crystal  space group  theory  calculated bandgap [eV]
ZrTi<sub>2</sub>Si<sub>2</sub>  P4/mbm, No. 127  DFT-PBEsol  0.00